Crystal, Space group, Case, observed, Theory, Remark, Result
Ba₃In₂O₅Cl₂, #139, "neutral Cl-site vacancy (V_Cl), 24-atom supercell, referenced to the pure elements", -, HSE06, doubtful: it includes the strain energy of another functional's geometry, defect formation energy 4.14 eV
Pd₄Cu₃Al₂(101̄0), #164, 10.9 Å thick, -, HSE06, doubtful, D(E) averaged from about 0.2 eV below to about 0.2 eV above EF 0.270 states/eV per atom
alpha-nickel molybdate, #12, "N substituting for O (N_O) (site 3 of 5), 6.25% N substitution", undoped NiMoO4 (C2/m): band gap 2.0 eV, HSE03, -, calculated largest gap near EF 1.352 eV; calculated highest occupied to lowest unoccupied eigenvalue gap 1.343 eV; M_tot per cell 7 μ_B; maximum spin magnetic moment on a single atom 1.707 μ_B
SnGeTe₃, #162, "two-dimensional structure, 1-layer slab", -, rVV10, -, E_vac − EF 5.11 eV
InGaAsSb, P3m1, "Pb substituting for In, 1 in 9", -, PET-OMAD-S (machine-learned potential), -, energy of substitution 0.94 eV
La₃Pd₂CuIn₃(101̄0), #189, 19.7 Å thick, -, r2SCAN+SOC, doubtful: it includes the strain energy of another functional's geometry, surface energy γ 1.14 J/m²
La₂Rh₃AuSb₄, #115, "neutral Rh-on-Sb antisite (Rh_Sb) (site 3 of 3), simulation box of 30 atoms", -, r2SCAN, -, D(E) averaged from about 0.4 eV below to about 0.4 eV above EF 0.562 states/eV per atom
Pt₂PdNi₆, #136, -, -, optPBE-vdW, -, magnetic moment per atom 0.55 Bohr magnetons per atom
Pb6S2Se3Te, P-3m1, "neutral Te-on-S antisite, 48-atom cell", -, PBEsol, -, calculated largest gap near EF 0.215 eV; calculated highest occupied to lowest unoccupied eigenvalue gap 0.215 eV
PtNiSi, P4/nmm, -, -, LDA, -, D(E) averaged from about 0.2 eV below to about 0.2 eV above EF 0.115 states/eV per atom
ZrPdSn, P63/mmc, "(10-10) surface, 12.1 Å film", -, r2SCAN, -, surface energy γ 1.51 J/m²
ordered Zr₀.₅Ti₀.₅B₂(112̄0), #191, 6.2 Å thick, -, PBEsol, -, E_vac − EF 4.30 eV
HfZrS2Se2, C2/m, "sheet, 5 layers", -, SCAN+rVV10, -, calculated smallest valence-to-conduction band gap at the same k-point 1.018 eV
Zr₃Pt₃AlGa₂, #38, -, -, optB88-vdW, doubtful: it includes the strain energy of another functional's geometry, formation energy from the elements -1.01 eV per atom
LaPtSiGe, #38, -, -, PET-MAD-S 1.6 (machine-learned potential), -, average volume per atom 20.4 Å³ per atom
ScCu₉Ga₂, #12, "Zn substituting for Ga (Zn_Ga), 1 out of 6", -, PBEsol, -, D(E) averaged from about 0.4 eV below to about 0.4 eV above EF 0.468 states/eV per atom
Cs₂K₂Ta₃BiO₁₂, #69, -, -, r2SCAN, -, formation energy from the elements -2.38 eV per atom
In2GaAl4P7, Cm, "Zn substituting for Al (site 4 of 4), 1 in 8", -, PBEsol, -, calculated largest gap near EF 1.284 eV; calculated highest occupied to lowest unoccupied eigenvalue gap 0.000 eV
Cu₂HgGeS₃Te(0 1 0), #8, 11.9 Å thick, -, optB88-vdW, -, valence band maximum below the vacuum level 5.59 eV
CrMn₃S₆, #148, "Zn substituting for Mn (Zn_Mn) (site 2 of 2), 1 out of 9", -, PBEsol, -, energy of substitution 1.02 eV
full-Heusler ScAu₂Al, -, "neutral Al-site vacancy (V_Al), simulation box of 32 atoms", -, HSE06, -, D(E) averaged from about 0.4 eV below to about 0.4 eV above EF 0.372 states/eV per atom
Ir₃Ni₅Si₈, #8, "neutral Si-site vacancy (V_Si) (site 5 of 6), 32-atom supercell, referenced to the pure elements", -, r2SCAN, -, defect formation energy 2.62 eV
NaBa3RuO6, R-3c, "K substituting for Ba, 1 in 12", -, PBEsol, not the ground state, energy of substitution 3.06 eV
MnFe₁₄Ga, #65, "neutral Fe-site vacancy (V_Fe) (site 3 of 6), 32-atom supercell, referenced to the pure elements", -, r2SCAN, -, defect formation energy 1.50 eV
rock-salt CaO, Fm-3m, "Sb substituting for Ca, 1 in 16", -, LDA, doubtful: it includes the strain energy of another functional's geometry, energy of substitution 7.13 eV
AuCu₃Zn₄, #123, "In substituting for Zn (In_Zn), 1 out of 16", -, PBEsol, -, D(E) averaged from about 0.4 eV below to about 0.4 eV above EF 0.250 states/eV per atom
Ga5Al2P5As2, Cm, "neutral Ga vacancy (site 5 of 5), 28-atom cell", -, HSE06, -, calculated largest gap near EF 1.649 eV; calculated highest occupied to lowest unoccupied eigenvalue gap 0.000 eV
SrCu₂Al₃, #63, "Si substituting for Al (Si_Al) (7-fold site), 1 out of 12", -, PET-MAD-S 1.6 (machine-learned potential), -, energy of substitution 0.14 eV
Sr2AlNbO6, I4/m, "neutral O vacancy (site 2 of 2), 40-atom cell, from the pure elements", -, SevenNet-l3i5 (machine-learned potential), doubtful, defect formation energy 5.45 eV
Li₄RuH₆, #167, "neutral H-site vacancy (V_H), simulation box of 44 atoms", -, r2SCAN+rVV10, -, M_tot per cell 1 μ_B; maximum spin magnetic moment on a single atom 0.169 μ_B
Mn₄Fe₂PtNi₃, #99, -, -, r2SCAN, doubtful: it relaxed to a cell whose proportions differ from the given one's by over 8%, average volume per atom 13.0 Å³ per atom
NbPtSi, Pnma, "(010) surface, 3.8 Å film", -, HSE06, -, E_vac − EF 4.47 eV